Computed values

Co4Si6Ti5Zr [Amm2, orthorhombic] by MACE-MPA-0 (machine-learned potential) → volume 13.9 Å3/atom
rutile O2V, substitutional Lu on the vanadium site (Lu_{V}), 1 in 8 by PBEsol+SOC → density of states within about 0.4 eV of the Fermi energy 0.469 states/eV per atom, total magnetic moment per cell 5.997 μB, largest local magnetic moment (spin contribution) 1.020 μB, maximum magnitude of the site-projected orbital moment 0.023 μB